Computed values

At the MVS level, SrCu2O3 in Cmmm (+1.2% shear strain between [001] and [010]) shows a density of states within about 0.2 eV of the Fermi level of 0.301 states/eV per atom.